r2SCAN+D3(BJ) run on ordered BiSe1.75S0.25 in No. 8, ε = -2.4% along [010], all other strain components zero finished: average distance from each atom to its closest neighbor = 2.589 angstrom, distance from selenium to the closest atom in its first coordination shell = 2.346 angstrom, largest Se–ligand distance in the first coordination shell = 2.933 angstrom